First-principles data

compound	symmetry	method	result
intermetallic Ce2Pb3Bi3	Pmmm, no. 47	r2SCAN+rVV10	partial DOS of Ce 5d states at E_F per eV and Ce atom 0.45; partial DOS of Ce 4f states at E_F per eV and Ce atom 0.89; partial DOS of Pb 6s states at E_F per eV and Pb atom 0.066; partial DOS of Pb 6p states at E_F per eV and Pb atom 0.48; partial DOS of Bi 6s states at E_F per eV and Bi atom 0.042; partial DOS of Bi 6p states at E_F per eV and Bi atom 0.40
HfNb2C3 (hafnium niobium carbide)	P-3m1, no. 164	DFT-r2SCAN	partial DOS of Hf 5d states at E_F per eV and Hf atom 0.20; partial DOS of Nb 4d states at E_F per eV and Nb atom 0.40; partial DOS of C 2p states at E_F per eV and C atom 0.16
Ca2NiZn7	P-4m2	DFT-r2SCAN	partial DOS of Ca 3d states at E_F per eV and Ca atom 0.60; partial DOS of Ni 3d states at E_F per eV and Ni atom 0.63; partial DOS of Zn 3d states at E_F per eV and Zn atom 0.007
Hf2Ti3Sb2 (hafnium titanium antimonide)	C2/m, no. 12	DFT-r2SCAN	partial DOS of Hf 5d states at E_F per eV and Hf atom 0.42; partial DOS of Ti 3d states at E_F per eV and Ti atom 0.76; partial DOS of Sb 5s states at E_F per eV and Sb atom 0.011; partial DOS of Sb 5p states at E_F per eV and Sb atom 0.068
ordered Ba0.5Sr0.5Ag	Fm-3m, no. 225	DFT-r2SCAN	partial DOS of Ba 5d states at E_F per eV and Ba atom 1.37; partial DOS of Sr 4d states at E_F per eV and Sr atom 0.78; partial DOS of Ag 4d states at E_F per eV and Ag atom 0.032
BaAg2P2 (barium silver phosphide)	I4/mmm, no. 139	DFT-r2SCAN	partial DOS of Ba 5d states at E_F per eV and Ba atom 0.27; partial DOS of Ag 4d states at E_F per eV and Ag atom 0.029; partial DOS of P 3p states at E_F per eV and P atom 0.12
intermetallic Ca3Mg7Sn4	C2/m, no. 12	DFT-r2SCAN	partial DOS of Ca 3d states at E_F per eV and Ca atom 0.32; partial DOS of Sn 5s states at E_F per eV and Sn atom 0.027; partial DOS of Sn 5p states at E_F per eV and Sn atom 0.43
intermetallic ZrZnGa6	Cmmm, no. 65	DFT-r2SCAN	partial DOS of Zr 4d states at E_F per eV and Zr atom 0.77; partial DOS of Zn 3d states at E_F per eV and Zn atom 0.009; partial DOS of Ga 4s states at E_F per eV and Ga atom 0.071; partial DOS of Ga 4p states at E_F per eV and Ga atom 0.19